At the r2SCAN+rVV10 level, Ca2Au2Bi in Cmmm, orthorhombic shows an elastic constant C11 of 106 GPa, an elastic constant C12 of 46.8 GPa, an elastic constant C13 of 32.9 GPa, an elastic constant C22 of 123 GPa, an elastic constant C23 of 31.9 GPa and an elastic constant C33 of 77.2 GPa.

According to DFT (r2SCAN), Cr3N2 in R-3c, rhombohedral has a magnitude of the N quadrupole coupling constant of 0.286 MHz and a highest ν_NQR(N) of 0.224 MHz.

According to DFT (r2SCAN), TiV5Mo2 in I4/mmm, tetragonal has a CIELAB lightness L* of 79, a CIE 1976 a* coordinate of -1, a b* of 3 and a C*ab of 3.

According to DFT (r2SCAN), Sc5N4 in R-3m has a Sc 3d orbital occupancy per atom of 1.5, a centroid of the occupied Sc 3d PDOS (EF = 0) of -3.46 eV, a N 2p orbital occupancy per atom of 4.2 and a centroid of the occupied N 2p PDOS (EF = 0) of -4.17 eV.